We ran r²SCAN+rVV10 on a surface Si atom (bonded to 4 Ti and 3 Si, and to Sn of the adsorbate; level with the adsorbate-free surface's top heavy atom) beside intact adsorbed Sn(NMe2)4 on bare, unpassivated (001) surface of the C54 polymorph of TiSi$_2$ (at a coverage of 0.64/nm²) (remark: the thin slab distorts; the surface is metastable, as it has a lower form; partly dissociated, with a bond stretched by over 18%; at best metastable, as a reacted form is lower) and found that its length of the shortest silicon–titanium bond is 2.55 Å, its longest Si-Ti bond distance is 2.94 Å, its lower end of the Si–Si bond-length range is 2.60 Å, its longest Si–Si bond length is 2.62 Å and its distance from surface Si to the bonded Sn atom of the adsorbate is 2.79 Å.
When CH$_3$N(C)CHCNC(a) → CH$_3$N(C)CHC(a) + CN(a) on the cobalt (0001) surface is calculated with rev-vdW-DF2, the breaking N-C bond distance at the TS is 1.80 Å, the TS imaginary mode frequency with a frozen slab (absolute value) is 369 cm^-1, the net QTAIM charge on the adsorbate in the transition state is -1.31 e and the ZPE correction to the forward barrier is -0.07 eV.
When N,N′-dimethylacetamidine adsorbed on Co/Si-terminated CoSi$_2$(110) (HMe-amd: N,N'-dimethylacetamidine) is calculated with detailed balance with unit sticking on r²SCAN+rVV10//rev-vdW-DF2 (remark: the same calculation in rev-vdW-DF2 missed its lab check on binding energies), the log10 of the thermal desorption rate constant k$_{des}$ in s⁻¹ at 200 °C is -2.1, the log10 of the thermal desorption rate constant k$_{des}$ in s⁻¹ at 300 °C is 1.7 and the log10 of the thermal desorption rate constant k$_{des}$ in s⁻¹ at 400 °C is 4.3.
We ran r2SCAN on an O atom (bonded to 2 In and 1 Ga; 3.49 Å from the defect) at interstitial H (charge +1; as a hydroxyl; nearest metals Ga at 2.5 Å, In at 2.6 Å, In at 2.7 Å, In at 2.8 Å and In at 2.8 Å) in amorphous In-Ga-Zn oxide (In:Ga:Zn = 3:2:1) (remark: such values missed their lab check; a learned potential made the glass) and found that its ¹⁷O C_Q is 4.73 MHz and its EFG asymmetry parameter η is 0.72.